First-principles data

amorphous In-Zn mixed oxide with a molar In-to-Zn ratio of 1:2, O atom (bonded to 1 In and 3 Zn; 3.46 Å from the defect) at an O vacancy (charge 0; the missing O was bonded to 2 In and 2 Zn; nearest metals Zn at 1.5 Å, Zn at 1.6 Å, In at 2.3 Å, In at 2.6 Å and Zn at 2.9 Å); LAK on r2SCAN geometries (remark: such values missed their lab check; a learned potential made the glass); ¹⁷O quadrupole coupling constant (C_Q) 1.91 MHz
a-In–Ga–Zn–O with cation ratio In:Ga:Zn = 3:2:1, O atom (bonded to 2 In and 2 Ga; to 2 In and 1 Ga without the defect; 3.21 Å from the defect) at an O vacancy (charge 0; the missing O was bonded to 2 In and 1 Ga; nearest metals In at 1.7 Å, In at 1.9 Å, Ga at 2.6 Å, Ga at 3.1 Å and Ga at 3.4 Å); r2SCAN meta-GGA (remark: such values missed their lab check; a learned potential made the glass); ¹⁷O quadrupole coupling constant (C_Q) -2.88 MHz; asymmetry parameter η of the electric field gradient tensor 0.68
a-In–Ga–Zn–O with cation ratio In:Ga:Zn = 1:4:1, O atom (bonded to 1 In and 2 Ga; 2.63 Å from the defect) at an O vacancy holding one H (charge -1; as H on metal; the missing O was bonded to 1 In, 1 Ga and 1 Zn; nearest metals Ga at 1.5 Å, In at 1.8 Å, Zn at 2.3 Å, In at 3.4 Å and Ga at 3.6 Å); LAK on r2SCAN geometries (remark: such values missed their lab check; a learned potential made the glass; metals trap two of the electrons, and in HSE06 such forms are almost never as stable as charge +1); ¹⁷O quadrupole coupling constant (C_Q) 4.34 MHz
amorphous In-Ga oxide (In:Ga = 1:2), O atom (bonded to 3 Ga; 3.43 Å from the defect) at an O vacancy (charge 0; the missing O was bonded to 1 In and 2 Ga; nearest metals Ga at 1.5 Å, In at 1.9 Å, Ga at 2.4 Å, In at 3.2 Å and Ga at 3.6 Å); HSE06 on r2SCAN geometries (remark: such values missed their lab check; a learned potential made the glass); ¹⁷O quadrupole coupling constant (C_Q) 4.39 MHz
amorphous In-Zn oxide (In:Zn = 1:3), O atom (bonded to 3 In; 3.06 Å from the defect) at an O vacancy with one H 2.4 Å away (charge -1; as H on metal; the missing O was bonded to 1 In and 3 Zn; the metals nearest to the vacant site are In at 1.7 Å, Zn at 1.8 Å, Zn at 2.0 Å, Zn at 2.3 Å and In at 3.3 Å); LAK on r2SCAN geometries (remark: such values missed their lab check; a learned potential made the glass; it may ionize in a larger cell; metals trap two of the electrons, and in HSE06 such forms are almost never as stable as charge +1); ¹⁷O quadrupole coupling constant (C_Q) 4.19 MHz
amorphous In-Zn oxide (In:Zn = 2:1), O atom (bonded to 4 In at 2.08 to 2.32 Å), defect-free, quenched sample 4; LAK on r2SCAN geometries (remark: such values missed their lab check; a learned potential made the glass); ¹⁷O quadrupole coupling constant (C_Q) 3.23 MHz
a-In–Ga–Zn–O with cation ratio In:Ga:Zn = 2:3:1, O atom (bonded to 1 In and 2 Ga; 3.26 Å from the defect) at an O vacancy (charge 0; the missing O was bonded to 2 Ga and 1 Zn; nearest metals Ga at 1.5 Å, Zn at 1.8 Å, In at 2.5 Å, Ga at 3.0 Å and Zn at 3.2 Å); HSE06 on r2SCAN geometries (remark: such values missed their lab check; a learned potential made the glass); ¹⁷O quadrupole coupling constant (C_Q) 4.30 MHz
amorphous Ga-Zn mixed oxide with a molar Ga-to-Zn ratio of 5:1, O atom (bonded to 1 Ga and 2 Zn; to 2 Ga and 2 Zn without the defect; 2.28 Å from the defect) at an O vacancy (charge 0; the missing O was bonded to 2 Ga and 1 Zn; nearest metals Ga at 1.2 Å, Ga at 1.6 Å, Zn at 2.5 Å, Ga at 3.1 Å and Ga at 3.3 Å); LAK on r2SCAN geometries (remark: such values missed their lab check; a learned potential made the glass); ¹⁷O quadrupole coupling constant (C_Q) 3.68 MHz
amorphous In-Zn mixed oxide with a molar In-to-Zn ratio of 5:1, O atom (bonded to 3 In and 1 Zn; 3.81 Å from the defect) at an O vacancy holding two H (charge +2; as one H on metal and a hydroxyl; the missing O was bonded to 2 In and 1 Zn; nearest metals Zn at 1.8 Å, In at 2.2 Å, In at 2.5 Å, In at 3.4 Å and In at 3.4 Å); HSE06 on r2SCAN geometries (remark: such values missed their lab check; a learned potential made the glass); ¹⁷O quadrupole coupling constant (C_Q) 3.50 MHz
amorphous Ga-Zn mixed oxide with a molar Ga-to-Zn ratio of 1:2, O atom (bonded to 1 Ga and 2 Zn at 1.81 to 1.93 Å), quenched, defect-free, sample ID 5; r2SCAN with semicore states (remark: such values missed their lab check; a learned potential made the glass); ¹⁷O quadrupole coupling constant (C_Q) 4.12 MHz
a-In–Ga–Zn–O with cation ratio In:Ga:Zn = 2:1:3, O atom (bonded to 1 In and 3 Zn; 2.93 Å from the defect) at an O vacancy with one H 2.6 Å away (charge -1; as H on metal; the missing O was bonded to 3 In and 1 Zn; the metals nearest to the vacant site are In at 1.8 Å, Zn at 2.3 Å, In at 2.3 Å, In at 2.6 Å and Zn at 2.8 Å); LAK on r2SCAN geometries (remark: such values missed their lab check; a learned potential made the glass; it may ionize in a larger cell; metals trap two of the electrons, and in HSE06 such forms are almost never as stable as charge +1; the sign means little, as η is near 1); ¹⁷O quadrupole coupling constant (C_Q) 2.13 MHz
amorphous Ga2O3, O atom (bonded to 3 Ga; 3.33 Å from the defect) at an O vacancy holding one H (charge -1; as H on metal; the missing O was bonded to 3 Ga; nearest metals Ga at 2.0 Å, Ga at 2.0 Å, Ga at 2.6 Å, Ga at 2.7 Å and Ga at 3.0 Å); LAK on r2SCAN geometries (remark: such values missed their lab check; a learned potential made the glass; metals trap two of the electrons); ¹⁷O quadrupole coupling constant (C_Q) 4.61 MHz
amorphous Ga-Zn oxide (Ga:Zn = 2:1), O atom (bonded to 2 Ga and 2 Zn; 3.57 Å from the defect) at an O vacancy (charge +2; the missing O was bonded to 2 Ga and 2 Zn; nearest metals Ga at 2.1 Å, Ga at 2.3 Å, Zn at 2.4 Å, Zn at 2.7 Å and Ga at 3.6 Å); LAK on r2SCAN geometries (remark: such values missed their lab check; a learned potential made the glass); ¹⁷O quadrupole coupling constant (C_Q) -2.64 MHz
amorphous Ga-Zn mixed oxide with a molar Ga-to-Zn ratio of 1:1, O atom (bonded to 1 Ga and 2 Zn; to 2 Ga and 2 Zn without the defect; 3.09 Å from the defect) at interstitial H (charge -1; as a hydroxyl; nearest metals Zn at 2.4 Å, Zn at 2.4 Å, Zn at 2.5 Å, Zn at 2.6 Å and Ga at 2.7 Å); LAK on r2SCAN geometries (remark: such values missed their lab check; a learned potential made the glass; metals trap two of the electrons; includes a lasting rearrangement of the glass); ¹⁷O quadrupole coupling constant (C_Q) -4.24 MHz
amorphous Ga-Zn mixed oxide with a molar Ga-to-Zn ratio of 1:5, O atom (bonded to 1 Ga and 3 Zn; 3.23 Å from the defect) at an O vacancy holding two H (charge 0; as two H on metals; the missing O was bonded to 1 Ga and 3 Zn; nearest metals Ga at 1.6 Å, Zn at 2.1 Å, Zn at 2.2 Å, Zn at 3.0 Å and Zn at 3.5 Å); LAK on r2SCAN geometries (remark: such values missed their lab check; a learned potential made the glass; includes a lasting rearrangement of the glass); ¹⁷O quadrupole coupling constant (C_Q) 1.44 MHz
amorphous InGaZnO4 generated with a cooling rate of 3 K/ps, O atom (bonded to 2 Ga and 2 Zn; 3.17 Å from the defect) at an O vacancy (charge +2; the missing O was bonded to 2 In and 1 Ga; nearest metals Ga at 2.3 Å, In at 2.5 Å, Zn at 2.6 Å, In at 2.9 Å and Zn at 3.2 Å); HSE06 on r2SCAN geometries (remark: such values missed their lab check; a learned potential made the glass; includes a lasting rearrangement of the glass); ¹⁷O quadrupole coupling constant (C_Q) 3.14 MHz